First-principles data

Q: What does HSE06 give for δ-Ni2Al3 (-2% uniaxial strain along [11-20])?
A: The cell volume per atom is 13.4 Å^3/atom.

Task: estimate the r2SCAN result for FePtNi10 (space group C2/m) (-0.8% uniaxial strain along [010]).
Answer: cell volume per atom 11.1 Å^3/atom